First-principles data

Q: What does EAM (force field) give for tetragonal Mg$_3$PdCu$_8$ in P$\bar{4}$m2?
A: The bulk modulus K is 118 GPa.

Task: estimate the PBE result for rhombohedral Co$_2$Ni$_3$Cu$_2$ in R3m.
Answer: mean atomic volume 11.2 Å3/atom